the gas-phase reaction Ti(nBu)(NMe2)3 → Ti(NMe2)3 + nBu was studied in PBE0-D3(BJ), where its r(Ti-C), leaving ligand, reactant geometry equals 2.117 Å, its total Wiberg-Mayer bond order to the leaving ligand equals 0.76, its relaxed force constant of the bond that breaks equals 168 N/m, its q<sub>Bader</sub>(leaving ligand) in the reactant equals -0.53 e and its electronic dissociation energy to unrelaxed fragments equals 314 kJ mol⁻¹.
Within PBE0-D3(BJ), the gas-phase reaction Ti(iPr)(NMe2)3 → Ti(NMe2)3 + iPr is found to have a r(Ti-C), leaving ligand, reactant geometry of 2.124 Å, a total Wiberg-Mayer bond order to the leaving ligand of 0.74, a relaxed force constant of the bond that breaks of 166 N/m, a q<sub>Bader</sub>(leaving ligand) in the reactant of -0.51 e and an electronic dissociation energy to unrelaxed fragments of 289 kJ mol⁻¹.
Within PBE0-D3(BJ), the gas-phase reaction Ti(C5Me5)Et3 → Ti(C5Me5)Et2 + Et is found to have a r(Ti-C), leaving ligand, reactant geometry of 2.105 Å, a total Wiberg-Mayer bond order to the leaving ligand of 0.79, a relaxed force constant of the bond that breaks of 168 N/m, a q<sub>Bader</sub>(leaving ligand) in the reactant of -0.49 e and an electronic dissociation energy to unrelaxed fragments of 284 kJ mol⁻¹.